According to HISS+SOC, OTiZr in P3m1, #156 has a density of states within about 0.4 eV of the Fermi energy of 0.248 states/eV per atom.
According to BEEF-vdW, neutral interstitial helium in AgPd₃Ti₂ in P4/mmm, #123 (24-atom host supercell) has a density of states within about 0.4 eV of the Fermi energy of 0.950 states/eV per atom.
According to TPSS, Ti3Cu2Al in P4/mmm has a density of states within about 0.4 eV of the Fermi energy of 1.065 states/eV per atom.
According to r2SCAN+D3(BJ)-ATM, STeW in F4̄3m, #216 (remark: doubtful: the cell's symmetry or starting geometry may have kept it from a lower structure) has a density of states within about 0.4 eV of the Fermi energy of 0.629 states/eV per atom.